Computed values

DFT-r2SCAN run on Y2ScGa3O9 in P63 finished: electron effective mass = 0.40 electron masses
r2SCAN+D3(BJ)-ATM run on Na3TaTe4 in R3m finished: volume = 32 Å³ per atom
GW (G0W0@r2SCAN) run on Pb3SeTe2 in P-1, neutral Te self-interstitial, periodic cell with 24 atoms finished: theoretical widest gap near the Fermi level = 0.298 eV, theoretical gap between filled and empty levels = 0.298 eV
r2SCAN+rVV10 run on PtPdTe3S in P3m1, ultrathin sheet, 1L nanosheet finished: theoretical band gap = 0.0 eV
DFT-PBEsol run on TlCoCl3 in P63/mmc, neutral O in an interstitial position, vs. pure elements, 30 atoms/cell finished: formation energy = 0.7 eV
DFT-PBEsol run on La2NiGa8 in Cmmm, Zn incorporated on the Ga sublattice (site 2 of 3), 1-in-24 replacement finished: substitution energy = 0.4 eV
DFT-HSE06 run on BaMg2FeH8 in P-3m1 finished: lattice constant a = 4.526 Å, lattice constant c = 6.878 Å
SevenNet-l3i5 (machine-learned potential) run on Zr2VMnGe2 in P-4m2, Cu incorporated on the Mn sublattice, 1-in-4 replacement finished: substitution energy = 0.3 eV
r2SCAN+rVV10 run on PtPdNi2Si2 in P4mm, Al incorporated on the Ni sublattice, 1-in-8 replacement finished: substitution energy = 1.9 eV
DFT-HSE06 run on Cu2HgGeS2Te2 in Fmm2, (110)-oriented surface, 5.8 Å thick finished: ionization energy = 6.2 eV
HISS+SOC run on Cs2Li3Br5 in C2/m finished: theoretical smallest direct gap = 5.923 eV
MACE-MPA-0 (machine-learned potential) run on Mg12In3Ga in P4/mmm, Zn incorporated on the Mg sublattice (site 4 of 5), 1-in-48 replacement finished: substitution energy = 0.1 eV
SevenNet-0 (machine-learned potential) run on Mg2AgAuO4 in Cmmm finished: transverse speed of sound in a polycrystal = 2.224 km/s, elastic Debye temperature = 320.9 K
DFT-PBEsol run on LaCuO3 in R-3c, Y incorporated on the La sublattice, 1-in-8 replacement finished: substitution energy = 0.3 eV
rev-vdW-DF2 run on La2ZnIn in P4/mmm, (110)-oriented surface, 13.3 Å thick finished: density of states within about 0.2 eV of the Fermi level = 1.025 states/eV per atom
rev-vdW-DF2 run on SnSSe in P63mc, sheet, 3 layers (remark: doubtful) finished: ionization energy = 6.5 eV